Computed values

r2SCAN+rVV10 gives NaKSb2Se4 (P2/c, #13) a formation energy per atom of -0.78 eV/atom.